DFT results

MACE-MPA-0 (machine-learned potential) gives normal spinel Zn₂SnO₄ an average volume per atom of 12.0 Å³ per atom.
PBEsol gives HgGaTe2 (space group R-3m) a lowest Γ-point phonon frequency excluding acoustic modes (imaginary reported as negative) of 61.20 1/cm.
PBE0 predicts that CaFeOS (space group Cmc2₁) (P = 8 GPa) has a net magnetic moment μ of 0.00 μB per atom.
MACE-MPA-0 (machine-learned potential) predicts that NbP (space group P6̄m2) has an average volume per atom of 15.5 Å³ per atom.
PBEsol predicts that YGa₂AlO₆ (space group Cm) has a lowest Γ-point phonon frequency excluding acoustic modes (imaginary reported as negative) of 76.07 1/cm.
PBEsol predicts that ZrPdAuIn (space group P4mm) (remark: doubtful: it includes the strain energy of another functional's geometry) has a formation energy per atom of -0.51 eV/atom.
PBEsol+U gives BaCaCr₂O₆ (space group P4/mmm) (AFM stacking of FM (001) layers) a theoretical Eg of 0.00 eV.
PBE gives Ga6AlP7 (space group R3m) (+3% uniaxial strain along [11-20]) an average volume per atom of 21.2 Å³ per atom.
MACE-MPA-0 (machine-learned potential) gives spinel CdAl₂O₄ (space group Fd3̄m) (-1.6% axial strain in the [001] direction) a strain energy of 0.727 meV per atom and an axial stress under uniaxial loading (tensile positive) of -1.326 GPa.
rev-vdW-DF2 predicts that MoWSe₄ (space group P6̄m2) (same cell size and shape as MoWS₄) has an average nearest-neighbour interatomic distance of 2.507 Å and an average of the 3 shortest interatomic distances from the Se site of 2.507 Å.
LDA gives CoAuAg2 (space group Pmm2) (spins ferromagnetic) a net magnetic moment μ of 0.41 μB per atom.
MS2 predicts that In3BP4 (space group P-43m) has a me* of 0.27 m₀.
PBE+D3(BJ) predicts that SnSe2 (space group P-3m1) (on the lattice of PtSe2) has a lowest Γ-point phonon frequency excluding acoustic modes (imaginary reported as negative) of 182.9 1/cm.
PBEsol gives CaPbCuO₃ (space group Imm2) (P = 2.5 GPa) a cell length a of 3.365 Å, a unit cell dimension b of 3.852 Å, a cell length c of 12.33 Å, a density of 7.457 g/cm³, an average nearest-neighbour interatomic distance of 2.081 Å and an average of the 7 shortest interatomic distances from the Ca site of 2.483 Å.
MEAM (force field) gives MnFe₂Ni₃ (space group C2/m) (-1.5% biaxial (100) strain at constant perpendicular cell length) a strain energy of 6.565 meV per atom and a ⟨σ∥⟩ (tension positive) of -6.299 GPa.
PBE gives PbGe2SiS5 (space group Cm) a me* of 0.53 m₀.
PBE gives CuCr2S4 (space group Fd-3m) a mean density of states in a window of roughly ±0.4 eV centred on EF of 0.407 states/eV per atom, a DOS spin polarization near EF of 81.54 % and a maximum local spin moment of 2.713 μ_B.
optB88-vdW gives Nb₄AlTe₈ (space group F4̄3m) (remark: doubtful: it includes the strain energy of another functional's geometry) a formation energy per atom of -0.46 eV/atom.
PBEsol predicts that Cu4ClI3 (space group Cm) (at 0.5 GPa) has a cell length a of 15.09 Å, a unit cell dimension b of 4.097 Å, a cell length c of 7.014 Å, a density of 5.779 g/cm³, an average nearest-neighbour interatomic distance of 2.436 Å and a minimum first-shell coordination distance d_min of Cl of 2.320 Å.
PBE gives VPdSi (space group P6̄2m) (remark: not the ground state) a formation energy per atom of -0.47 eV/atom.
optB88-vdW gives HfB (space group Fm3̄m) (same cell size and shape as HfC) (remark: doubtful) a stiffness matrix element C44 of 67.90 GPa.
PBE gives HfSiO₄ (space group Cmmm) a static dielectric constant κ of 24.9. When HfSiO4 (amorphous) is measured, the static permittivity is 15.
PBE predicts that HfVO₄ (space group I4̄m2) has an average volume per atom of 12.6 Å³ per atom.
HSE06@PBE predicts that ZnGeN₂ (space group P2₁/c) has a theoretical Eg of 3.01 eV. Experimentally, ZnGeN2 (Pna21) has a band gap of 3.2 eV.